Computed values

Fe₃Cd₂B in P4₁32, (210) surface by r²SCAN -> work function 4.05 eV